First-principles data

We ran BEEF-vdW on rescaled rev-vdW-DF2 geometries on interstitial B in the subsurface of Al/Ni-terminated NiAl(110) (1.4 B/nm², most stable site at depth ≤ 2.15 Å) (remark: the same calculation in rev-vdW-DF2 missed its lab check on pure metals) and found that its boron absorption energy (gas reference: BH3 minus 3/2 H2, negative for exothermic uptake) is 0.62 eV and its energy relative to adsorbed B is 0.69 eV. When K (single atom) / free-standing pristine 1L 1T-HfS2 is calculated with HSE06+rVV10 on r²SCAN+rVV10 geometries (remark: not checked against measurements; may not be converged), the ΔE‡ for passage through the sheet, relative to the landing site is 7.08 eV. We ran RPBE//r²SCAN+rVV10 on the etch step *RuCl2 + *Cl → RuCl3(g) (the Ru is an adatom, and takes Cl from the terrace) on Ru(0001) at a terrace loading of 6.0 Cl/nm² (1.01 nm² surface cell) (remark: not checked against measurements) and found that its reaction barrier is 0.14 eV. When CH3C(CH3)(O)NC(CH3)N* → CH3C(CH3)NC(CH3)N* + O* on Cu(111) is calculated with RPBE//rev-vdW-DF2, the activation energy from the adsorbed reactant is 0.80 eV. We ran rev-vdW-DF2//r²SCAN+rVV10 on the reaction Al* + 3 F* + 2 HCOOH(g) → Al vacancy + AlF(HCOO)2(g) + 2 HF(g) at a top Al atom (originally bonded to 4 F and 2 O) on amorphous AlOF (on a reconstructed surface, cell area 1.39 nm²) (remark: r2SCAN+rVV10 missed its lab check on which materials etch; one site of one small amorphous model) and found that its overall reaction energy per removed atom is 4.59 eV. We ran one-shot HSE06 on r²SCAN+rVV10 orbitals and geometries on an isolated slab of 2 cation layers cut parallel to the (100) plane of β-Ga2O3 (space group C2/m) (indexed with a = 12.2 Å, b = 3.0 Å, c = 5.8 Å, no adsorbates) (remark: not checked against measurements) and found that its surface energy (mean of both faces) is 0.49 J m⁻² and its energy relative to the bulk β (C2/m) phase is 269.7 meV per cation. We ran DD-PBE0 on HSE06 geometries on a nitrogen dopant on an oxygen site in zircon-type hafnium orthosilicate (charge +2, spin 1/2, about C1 symmetry, nucleus: N with 1 O at 1.41 Å, 1 Si at 1.84 Å and 1 Hf at 2.19 Å, part of the defect and with the most spin) (remark: a lower, rearranged state exists) and found that its ¹⁴N isotropic hyperfine coupling constant is 39.7 MHz, its ¹⁴N anisotropic hyperfine constant b (A∥ = a + 2b) is 42.8 MHz, its C_Q(¹⁴N) is -6.65 MHz and its Voronoi spin population of the atom is 0.809 electrons. When an O atom (bonded to 2 In and 2 Ga; 3.64 Å from the defect) at interstitial H (charge -1; as H on metal; nearest metals In at 1.8 Å, In at 2.0 Å, Ga at 2.8 Å, In at 3.0 Å and Ga at 3.1 Å) in amorphous indium-gallium oxide (3:1 In:Ga) is calculated with LAK on r²SCAN geometries (remark: such values missed their lab check; a learned potential made the glass; usually not the lowest form at this charge), the oxygen-17 quadrupolar coupling C_Q is -1.74 MHz. We ran r²SCAN on interstitial P in zinc-blende GaP (space group F-43m) (charge +1, Cs symmetry, local vibrational mode: the 2nd highest of 6 found about its light atoms, mainly a stretch of Ga-P) (remark: further local modes may be missing) and found that its harmonic vibrational frequency is 463 cm⁻¹ and its harmonic frequency calculated in the 64-atom host supercell with one k-point is 462 cm⁻¹. When F substituting for one Co atom at a depth of 0.1 Å in Co/Si-terminated CoSi(100) (F displaced from the lattice site after relaxation) is calculated with RPBE on rescaled rev-vdW-DF2 geometries (remark: the same calculation in rev-vdW-DF2 missed its lab check on pure metals; the clean slab may be magnetic; metastable, as the impurity lies lower away from the site), the E_sub (F from HF(g) − ½ H2(g), Co to FM bulk Co) is 0.22 eV. We ran transition-state theory on rev-vdW-DF2 on a single W adatom on bare θ-TaN(0001), ending in Ta (remark: the same calculation in r2SCAN+rVV10 missed its lab check on barriers) and found that its site-to-site jump frequency per path along the easiest direction at 25 °C is 4.3e+06 s⁻¹, its site-to-site jump frequency per path along the easiest direction at 100 °C is 5.8e+07 s⁻¹, its site-to-site jump frequency per path along the easiest direction at 250 °C is 1.1e+09 s⁻¹ and its site-to-site jump frequency per path along the easiest direction at 400 °C is 5.9e+09 s⁻¹. We ran PBE0-D3(BJ)//ωB97X-D3(BJ) on the gas-phase dissociative ionization e⁻ + Ta(NH2)5 → Ta(NH2)4⁺ + NH2 + 2 e⁻ (remark: not checked against measurements) and found that its 0 K thermochemical limit for the reaction is 8.40 eV. When boron in an interstitial position in quartz (silicon dioxide) (space group P3_221) (charge +2, spin 1/2, about C1 symmetry, nucleus: O with 2 Si at 1.59 to 1.63 Å, 2.67 Å from the atom with the most spin) is calculated with HSE (remark: this charge is never the stable one), the isotropic ¹⁷O HFCC is -28.1 MHz, the b(¹⁷O) in A∥ = a + 2b is -8.05 MHz, the ¹⁷O NQCC is -5.29 MHz, the asymmetry of the EFG tensor is 0.21, the Voronoi spin population of the atom is 0.059 electrons and the s contribution to the site's PAW-sphere spin magnetisation is 0.003 electrons. We ran PBE0-D3(BJ) on the gas-phase reaction Hf(nBu)Cl3 → HfHCl3 + C4H8 (C4H8: 1-butene) (remark: not checked against measurements; the saddle lies below the separated products) and found that its Δ‡H at 298 K (one step) is 114.6 kJ mol⁻¹ and its single-step entropy of activation, ΔS‡, at 298 K and 1 bar is -18 J/(mol K). We ran r²SCAN on an O atom (bonded to 1 In, 2 Ga and 1 Zn; 2.72 Å from the defect) at interstitial H (charge +1; as a hydroxyl; nearest metals Ga at 2.5 Å, In at 2.7 Å, Zn at 2.7 Å, In at 2.9 Å and Ga at 2.9 Å) in amorphous mixed oxide of indium, gallium and zinc in the atomic proportions 1:2:1 (remark: not checked against measurements; a learned potential made the glass; without the cell's charged background, about 0.2 eV higher per unit of positive charge; with the core hole its sign may differ) and found that its initial-state O 1s core-level binding energy shift relative to the O average in the defect-free film is 0.29 eV and its O 1s binding energy shift in the initial-state approximation, relative to the same atom without the defect is 0.07 eV. When a C dangling bond (backed by three Si, a C adatom on the hollow site) near the interface of SiO2 on the polar faces of 4H-SiC (model 4) (0.4 Å deep in amorphous SiO2 measured from interface 1, SiO2 on the (0001) Si face of 4H-SiC) is calculated with HSE (remark: one site in one model), the total spin magnetisation in charge state -1 is 0.00 Bohr magnetons, the d_min of the C atom (bond to Si, q = -1) is 1.876 angstrom and the atomic charge of C in the intrinsic atomic orbital basis, charge state -1 is -1.02 e. We ran RPBE on an ordered alloy with C on 1 of 16 Si sites in silicon (Si) (space group Fd-3m) (cell formula Si15C, SG F-43m, charge 0, tensile axis [111], other σ_ij = 0) (remark: not checked against measurements; the structure may change to another form before the highest stress; earlier instabilities weren't tested) and found that its ideal strength in tension (first peak of the true stress vs. strain curve) is 14.5 GPa, its critical engineering strain ε_c at peak tensile stress is 20 % and its solute-induced relative change in the host's ideal strength in tension is -21.2 %. When a free-standing 0.64 nm thick (10-10) film of hexagonal cobalt (Co) (space group P6_3/mmc) (conduction along [1-210] at 300 K, 6 layers of atoms, each face ending in Co and cut 0.71 Å above the layer beneath) is calculated with GGA-PBEsol (remark: not checked against measurements), the ballistic electrical conductance per unit transverse length is 10.2 G₀/nm, the ballistic conductance per unit cross-sectional area is 1.24 ×10¹⁵ S/m², the bulk-normalized ballistic conductance per area is 1.11, the relative conductivity σ/σ_bulk (constant-τ approximation, same τ for both) is 1.23 and the majority-spin fraction of the ballistic conductance is 45 %. We ran optB88-vdW on rev-vdW-DF2 geometries on an ordered monolayer of the sulfonic acid C18H38O3S (R-SO3H → RSO3* + H*, R = octadecyl, H* on a surface anion) on bare anatase TiO2(101) (5.17 molecules per nm², 2 per cell) (remark: this kind of calculation missed its lab check; such changes were mostly too negative) and found that its WF shift vs. uncoated substrate (flat-band vacuum-level step) is -0.88 eV. When the gas-phase ligand-exchange reaction CuCl + SiH2I2 → CuI + SiH2ClI is calculated with transition-state theory with Eckart tunneling on PBE0-D3(BJ)//ωB97X-D3(BJ) (remark: not checked against measurements; overstated, as the saddle lies below the reactants), the log10 k_HPL at 100 °C (k in cm³/molecule/s) is -9.6, the log10 k_HPL at 200 °C (k in cm³/molecule/s) is -9.6, the log10 k_HPL at 300 °C (k in cm³/molecule/s) is -9.8 and the log10 k_HPL at 400 °C (k in cm³/molecule/s) is -10.2. We ran HSE06-D3(BJ)//r²SCAN+rVV10 on the reaction SiH3CH3(g) → SiH3* + CH3* (dissociative adsorption) at neighbouring atoms of two dimers in one row (bare Ge and bare Ge) on otherwise H-covered Si(001)-2×1 (2.36 nm² cell) (remark: r2SCAN+rVV10 missed its lab check on barriers) and found that its E_a (relative to the adsorbed state) is 1.12 eV, its apparent activation energy (TS relative to the separated reactants) is 0.57 eV, its activation energy of the reverse reaction is 2.66 eV and its effective energy barrier (largest climb from any state to any later state on the path) is 1.12 eV. When thermal ALD of MoSi2 on Si-terminated hexagonal MoSi2(10-11) from MoO2Cl2, then SiHCl3, then H2 (doses: 10 Pa for 2 s then 100 Pa for 10 s then 100 Pa for 10 s, with 5 s purges) is calculated with a mean-field microkinetic model on RPBE//rev-vdW-DF2 (worse than guessing on published processes) (remark: this model missed its lab check; some by-products' volatility is assumed; saturation is unsure, as dense layers rebuild the surface; no growth of MoSi2, with solid SiO2 favoured; that may be false, as this functional puts deposition too far uphill), the net Mo growth per cycle at 100 °C is 0.00 atoms/nm², the net Si growth per cycle at 100 °C is 0.00 atoms/nm², the net Mo growth per cycle at 200 °C is 0.00 atoms/nm², the net Si growth per cycle at 200 °C is 0.00 atoms/nm², the net Mo growth per cycle at 300 °C is 0.00 atoms/nm² and the net Si growth per cycle at 300 °C is 0.00 atoms/nm². We ran transition-state theory on r²SCAN+rVV10 on the reaction [C4H10O3P]H* + MoO2Cl2 → [C4H10O3P]MoOCl2(OH)* at a full inhibitor layer of butylphosphonic acid (bound by BuPO3H2 + OH* → PC4H10O3* + H2O; 4.5 per nm²), less one molecule per cell, on hydroxylated monoclinic ZrO2(-111), with 4.5 bridging OH per nm² (1.33 nm² cell, gas at 10 Pa) (remark: not checked against measurements; a chelated product may be lower; an unconfirmed saddle; the product can fall back, so it assumes a further step that takes 1 s; the reference layer relaxed to a lower form; with estimated vibrations) and found that its log₁₀ of the net reaction rate per surface site (s⁻¹) at 250 °C, side reactions ignored is -13.5, its log₁₀ of the net reaction rate per surface site (s⁻¹) at 400 °C, side reactions ignored is -13.8 and its log₁₀ of the net reaction rate per surface site (s⁻¹) at 550 °C, side reactions ignored is -13.9. We ran HSE06 + Boltzmann transport with a constant mean free path on Y2CuGe6 (space group Amm2) (r2SCAN structure, axes b < a < c) (remark: not checked against measurements) and found that its transverse ordinary magnetoresistance Δρ/ρ_0 (three-axis mean, B × mean free path = 100 T·nm) is 3.1 %, its transverse ordinary magnetoresistance Δρ/ρ_0 (three-axis mean, B × mean free path = 1000 T·nm) is 83 %, its longitudinal Lorentz-force magnetoresistance Δρ/ρ_0 (three-axis mean, B × mean free path = 100 T nm) is 1.1 % and its longitudinal Lorentz-force magnetoresistance Δρ/ρ_0 (three-axis mean, B × mean free path = 1000 T nm) is 16 %.